Simulation summary

We ran MEAM (force field) on MnFe3Co [Cmmm] and found that its lowest optical phonon at the zone centre (negative if imaginary) is 65.10 cm⁻¹.
When Co₂InNi₂Sb [P-6m2, No. 187] is calculated with r2SCAN meta-GGA (remark: not the ground state; doubtful), the lowest optical phonon at the zone centre (negative if imaginary) is 54.68 cm⁻¹.
We ran DFT (PBEsol) on CoO₆Sb₂ [P-31m, No. 162] (remark: not the ground state) and found that its lowest optical phonon at the zone centre (negative if imaginary) is 104.7 cm⁻¹.
When CdS₃TeZn₃ [Cm, No. 8] is calculated with Stillinger-Weber (force field), the lowest optical phonon at the zone centre (negative if imaginary) is 76.84 cm⁻¹.
We ran PET-OMat-S (machine-learned potential) on Fe3Co4Ge2 [P-3m1] and found that its lowest optical phonon at the zone centre (negative if imaginary) is 113.0 cm⁻¹.
We ran MACE-MPA-0 (machine-learned potential) on AgCl₆CsSn [P312, No. 149] and found that its lowest optical phonon at the zone centre (negative if imaginary) is 19.79 cm⁻¹.
When C₃La₂Mo₂ [C2/m, No. 12] is calculated with PET-MAD-S 1.6 (machine-learned potential), the lowest optical phonon at the zone centre (negative if imaginary) is 87.78 cm⁻¹.
We ran DFT (PBEsol) on LaCoC [P21/c] and found that its lowest optical phonon at the zone centre (negative if imaginary) is 73.27 cm⁻¹.